Computed values

[Boltzmann equation in r2SCAN] BaMnTeO6 (P312): relative coherence contribution to the lattice thermal conductivity at 300 K (BTE, r2SCAN) = 1.82 %, mean relative spectral width of the phonon modes at 300 K from Boltzmann transport theory at the r²SCAN level = 0.90 %
[Boltzmann equation in r2SCAN+D4] SiSb (C2/m): relative coherence contribution to the lattice thermal conductivity at 300 K (BTE, r2SCAN) = 0.00 %, κl,avg (300 K, phonon BTE, r2SCAN) = 12.33 W/mK, mean fractional phonon linewidth ⟨Γ/ω⟩ at T = 300 K from vdW-corrected r²SCAN = 0.4 %, lattice thermal conductivity along the least conductive direction at 300 K (BTE, r2SCAN) = 1.83 W/mK, r2SCAN+rVV10 anisotropy ratio (max/min) of the lattice thermal conductivity at 300 K = 13.6
[Boltzmann equation in r2SCAN+rVV10] Ge3Te4 (R-3m): relative coherence contribution to the lattice thermal conductivity at 300 K (BTE, r2SCAN) = 8.85 %, mean fractional phonon linewidth ⟨Γ/ω⟩ at T = 300 K from vdW-corrected r²SCAN = 2.6 %
[Boltzmann equation in r2SCAN] AlSiO3 (P-31m): relative coherence contribution to the lattice thermal conductivity at 300 K (BTE, r2SCAN) = 1.02 %, r2SCAN anisotropy ratio (max/min) of the lattice thermal conductivity κL at 300 K = 1.5, lowest directional κL at 300 K (r2SCAN) = 45.72 W/mK, r2SCAN average phonon linewidth-to-frequency ratio at 300 K = 0.5 %, κl,avg (300 K, phonon BTE, r2SCAN) = 61.02 W/mK
[Boltzmann equation in r2SCAN] Li2ZnSiTe4 (I-42m): relative coherence contribution to the lattice thermal conductivity at 300 K (BTE, r2SCAN) = 1.21 %, ratio of maximum to minimum directional lattice thermal conductivity at 300 K from the Boltzmann transport equation with the r2SCAN functional = 2.12, lattice thermal conductivity along the least conductive direction at 300 K (BTE, r2SCAN) = 3.28 W/mK, mean relative spectral width of the phonon modes at 300 K from Boltzmann transport theory at the r²SCAN level = 1.08 %, lattice thermal conductivity (κxx + κyy + κzz)/3 at 300 K in r2SCAN = 5.73 W/mK
[Boltzmann equation in r2SCAN] tetragonal AgInS2: relative coherence contribution to the lattice thermal conductivity at 300 K (BTE, r2SCAN) = 10.72 %, ratio of maximum to minimum directional lattice thermal conductivity at 300 K from the Boltzmann transport equation with the r2SCAN functional = 1.05, lattice thermal conductivity along the least conductive direction at 300 K (BTE, r2SCAN) = 0.95 W/mK, mean relative spectral width of the phonon modes at 300 K from Boltzmann transport theory at the r²SCAN level = 3.08 %, κl,avg (300 K, phonon BTE, r2SCAN) = 0.96 W/mK
[Boltzmann equation in r2SCAN] lanthanum tantalum nitride (LaTaN3) (P2_1/c): relative coherence contribution to the lattice thermal conductivity at 300 K (BTE, r2SCAN) = 6.95 %, ratio of maximum to minimum directional lattice thermal conductivity at 300 K from the Boltzmann transport equation with the r2SCAN functional = 1.46, lattice thermal conductivity along the least conductive direction at 300 K (BTE, r2SCAN) = 4.65 W/mK, mean relative spectral width of the phonon modes at 300 K from Boltzmann transport theory at the r²SCAN level = 1.59 %, κl,avg (300 K, phonon BTE, r2SCAN) = 5.37 W/mK
[Boltzmann equation in r2SCAN] potassium copper zirconium telluride (KCuZrTe3) (P2_1/m): relative coherence contribution to the lattice thermal conductivity at 300 K (BTE, r2SCAN) = 19.58 %, r2SCAN anisotropy ratio (max/min) of the lattice thermal conductivity κL at 300 K = 3.8, lowest directional κL at 300 K (r2SCAN) = 0.35 W/mK, r2SCAN average phonon linewidth-to-frequency ratio at 300 K = 4.7 %, κl,avg (300 K, phonon BTE, r2SCAN) = 0.79 W/mK
[Boltzmann equation in r2SCAN] yttrium molybdenum boride (YMoB4) (Pbam): relative coherence contribution to the lattice thermal conductivity at 300 K (BTE, r2SCAN) = 0.67 %, ratio of maximum to minimum directional lattice thermal conductivity at 300 K from the Boltzmann transport equation with the r2SCAN functional = 1.25, lowest directional κL at 300 K (r2SCAN) = 39.2 W/mK, mean relative spectral width of the phonon modes at 300 K from Boltzmann transport theory at the r²SCAN level = 0.39 %, κl,avg (300 K, phonon BTE, r2SCAN) = 43.56 W/mK
[Boltzmann equation in r2SCAN] magnesium mercury telluride (Mg3HgTe4) (P-43m): relative coherence contribution to the lattice thermal conductivity at 300 K (BTE, r2SCAN) = 3.33 %, ratio of maximum to minimum directional lattice thermal conductivity at 300 K from the Boltzmann transport equation with the r2SCAN functional = 1.00, lattice thermal conductivity along the least conductive direction at 300 K (BTE, r2SCAN) = 2.54 W/mK, mean relative spectral width of the phonon modes at 300 K from Boltzmann transport theory at the r²SCAN level = 1.79 %, lattice thermal conductivity (κxx + κyy + κzz)/3 at 300 K in r2SCAN = 2.54 W/mK
[Boltzmann equation in r2SCAN] ScGaO3 (P63cm): relative coherence contribution to the lattice thermal conductivity at 300 K (BTE, r2SCAN) = 6.19 %, ratio of maximum to minimum directional lattice thermal conductivity at 300 K from the Boltzmann transport equation with the r2SCAN functional = 1.04, lattice thermal conductivity along the least conductive direction at 300 K (BTE, r2SCAN) = 13.05 W/mK, mean relative spectral width of the phonon modes at 300 K from Boltzmann transport theory at the r²SCAN level = 1.74 %, lattice thermal conductivity (κxx + κyy + κzz)/3 at 300 K in r2SCAN = 13.22 W/mK
[Boltzmann equation in r2SCAN] Ag2GeO3 (P212121): relative coherence contribution to the lattice thermal conductivity at 300 K (BTE, r2SCAN) = 27.77 %, ratio of maximum to minimum directional lattice thermal conductivity at 300 K from the Boltzmann transport equation with the r2SCAN functional = 1.38, lattice thermal conductivity along the least conductive direction at 300 K (BTE, r2SCAN) = 1.15 W/mK, mean relative spectral width of the phonon modes at 300 K from Boltzmann transport theory at the r²SCAN level = 4.17 %, lattice thermal conductivity (κxx + κyy + κzz)/3 at 300 K in r2SCAN = 1.38 W/mK